Simulation summary

DFT-PBEsol predicts that the Ti_2 cluster on a 1T-PtSe₂ monolayer (lowest-energy configuration found, surface reaction allowed) (remark: the same calculation in r2SCAN+rVV10 missed its lab check; an atom lies within the surface; it reacts with the surface, and a lower structure may well be missing) has an energy released per atom when isolated adatoms aggregate into the cluster (positive if exothermic) of 0.25 eV, a formation energy per atom with respect to bulk metal of -0.63 eV and an Eb = (E_slab + n E_atom − E_cluster/slab)/n of 6.46 eV. rev-vdW-DF2 predicts that HfI₄(ads) → HfI₃(ads) + I(ads) on HfN(100) with mixed Hf/N termination has a TS Hf···I distance (bond cleavage) of 4.25 Å, a TS imaginary mode frequency with a frozen slab (absolute value) of 23 cm⁻¹, a Bader charge on the adsorbate in the transition state (net) of -1.02 e and a ZPE correction to the forward barrier of -0.01 eV. DFT (r2SCAN) gives a Ti_{Si}-Mg_{Si} pair in 4H-SiC (4H structure, charge state -2, defect point group C1) a ⟨d(Mg–C)⟩ over 4 C neighbors of the defect Mg of 2.081 Å and a total spin magnetic moment of 0 μ_B. HSE06 ΔSCF on r2SCAN+rVV10 geometries predicts that an N atom (in C5H15N2O3Sn; bonded to 2 C and Sn; accepting an H bond from O; one of 2 alike) of the adsorbed product of the step O-SnMe(NMe2)2* + O3 → O-Sn(NMe2)2(OOOMe)* (earlier: SnMe(NMe2)3 binds at O-H and loses NMe2 as HNMe2) on α-cristobalite SiO2(101) with 4.9 single silanols per nm² (coverage 0.61 per nm²) (remark: not checked against measurements; the product may have lower forms) has a core-level N 1s binding-energy shift (relative to N bonded to 2 C and Sn in gaseous SnMe(NMe2)3) of 1.38 eV. PBEsol ΔSCF on r2SCAN+rVV10 geometries predicts that a surface Cu atom (bonded to 8 Cu, and to O of the adsorbate; 0.1 Å above the adsorbate-free surface's top heavy atom; one of 2 alike) beside intact adsorbed H2O2 on pristine copper (100) substrate (adsorbate coverage of 0.99 per nm²) (remark: at best metastable, as a reacted form is lower) has a binding energy of the Cu 2p3/2 photoemission line (zero at the Fermi level, calibrated using one measured line) of 932.40 eV and a Cu 2p3/2 BE shift from the substrate signal of -0.41 eV. LDA + Kubo-Greenwood on PBEsol geometries gives randomly placed W atoms on Ir sites in Ir (Fm-3m) (12.0 per 100 lattice sites, atoms at rest, averaged over directions) (remark: spin-orbit coupling, which is left out, would probably raise it) an electrical resistivity in the T → 0 limit of 27.3 μΩ·cm and a ρ_res/c (c = defect concentration) of 2.3 μΩ cm per % of sites. DFT (r2SCAN) gives an H atom in an interstitial position near the boundary between orthorhombic HfO₂(100) and amorphous SiO₂ (4.0 Å from interface 2 on the orthorhombic HfO₂ side, q = +1: bonded to 1 O, q = -2: bonded to 3 Hf) (remark: one site in one model; the same calculation in HSE06 missed its lab check) a position of the +1/-1 level above the valence-band top of orthorhombic HfO₂ of 2.96 eV. LAK ΔSCF on r2SCAN geometries predicts that a Ga atom (with a share of the trapped electrons; neighbours O at 1.86, 1.87 and 1.99 Å; nearest metal In at 2.64 Å; 4.09 Å from the defect) at interstitial H (charge -1; as a hydroxyl; nearest metals In at 2.5 Å, Ga at 2.6 Å, In at 2.6 Å, In at 2.7 Å and In at 3.3 Å) in indium gallium oxide (amorphous, 2 In per 1 Ga) (remark: not checked against measurements; a learned potential made the glass; metals trap two of the electrons, and in HSE06 such forms are almost never as stable as charge +1; without the cell's charged background, about 0.2 eV higher per unit of positive charge) has a XPS chemical shift ΔEb of the Ga 2p level relative to its mean in the defect-free film of -0.93 eV. r2SCAN+rVV10 predicts that an O atom (bonded to H and C) of intact adsorbed HCOOH on clean GaAs(110) surface (adsorbate coverage of 0.74 per nm²) has a d_O-H of 1.00 Å, a d_O-C of 1.30 Å and a vertical distance above the highest heavy atom of the adsorbate-free surface of 2.5 Å. DFT (r2SCAN) predicts that a P_{N}-Li_{Ga} pair in wurtzite GaN (charge -2, C3v symmetry, atom: the defect's Li, with 3 N and 1 P as neighbours) has a largest eigenvalue of the on-site force-constant matrix (all other atoms held fixed) of 7.46 eV/Å², an on-site force constant along the intermediate principal axis (all other atoms fixed) of 6.33 eV/Å² and a minimum principal value of the onsite force-constant tensor Φii (all other atoms clamped) of 6.16 eV/Å². HSE06 ΔSCF on r2SCAN geometries predicts that an O atom (neighbours Ga at 1.86 Å (which has 4 O), Ga at 1.87 Å (4 O), Ga at 1.90 Å (5 O)) in amorphous Ga-Zn oxide (Ga:Zn = 2:1) (defect-free, quenched sample 6) (remark: not checked against measurements; a learned potential made the glass) has a XPS chemical shift ΔEb of the O 1s level relative to its mean in the defect-free film of 0.75 eV. DD-PBE0 on HSE06 geometries predicts that a Fᵢ-F_{O} pair in monoclinic ZrO₂ (defect charge -1, S = 1/2, O position (3 × Zr, d_avg = 2.09 Å), ~C1 point symmetry) has an integrated spin density summed over all F sites of 0.03 electrons, an integrated spin density summed over all O sites of 0.24 electrons and an integrated spin density summed over all Zr sites of 0.73 electrons. DFT (LDA) gives orthorhombic antipolar Hf₀.₅Zr₀.₅O₂ (space group No. 61, Pbca) containing cerium on 12.5% of its cation sites (coherent with the (111) plane of the polar phase at 0% biaxial strain, in its own most stable orientation, one SQS supercell (Hf₁₄Zr₁₄Ce₄O₆₄)) (remark: not checked against measurements) a pseudocubic lattice parameter, shortest axis of 5.043 Å, a second-longest pseudocubic lattice parameter of 5.078 Å and a pseudocubic long-axis length of 5.223 Å. r2SCAN+rVV10 predicts that a Cl atom (bonded to Ti of the surface) of reacted SiMe2Cl2 (split into C2H6ClSi (on Si and Ti) and Cl (on Ti)) on bare C54-phase TiSi₂(001) (adsorbate coverage of 0.64 per nm²) (remark: the thin slab distorts; the surface is metastable, as it has a lower form; other products may be lower) has a bond length between adsorbate Cl and surface Ti of 2.28 Å and a vertical distance above the highest heavy atom of the adsorbate-free surface of 2.4 Å. binary-encounter-Bethe (BEB) theory on G0W0 levels//ωB97X-D3(BJ) gives gaseous AsMe2(NHMe) (name: dimethyl(methylamino)arsine) (remark: this method missed its lab check) a maximum total EI cross section of 16.6 Å². PBE0-D3(BJ) on r2SCAN+rVV10 geometries predicts that one triplet O2 molecule in Al₃O₃N with an amorphous structure (at the minimum-energy site of one simulation cell, centre 2.13 Å from the closest atom of the guest-free glass, closest contact O···Al = 2.28 Å) (remark: not checked against measurements; a learned potential made the glass; bonds of the glass change; the search can miss sites where the gas takes an electron or reacts; the gas is partly an ion, which semilocal DFT favours) has an E(host + dissolved gas) − E(host) − E(free gas) of 1.67 eV.